Simulation summary

Within DFT (PBEsol), Ca2MgS3 (space group Immm) is found to have a strong optical absorption onset E_onset at 10 μm⁻¹ of 3.532 eV, a spectral reflectance at 589 nm of 19.41 %, a refractive index at 589 nm of 2.575, an extinction coefficient at 589 nm of 0.000, a refractive index at 193 nm of 2.387 and an extinction coefficient at 193 nm of 1.860. Within r2SCAN meta-GGA, the neutral tantalum vacancy (V_Ta) in CaTaPd6 (space group P4/mmm) (32-atom cell) is found to have an average outward movement of the atoms coordinating the defect site of -0.001 Å and a largest host-atom relaxation distance of 0.068 Å.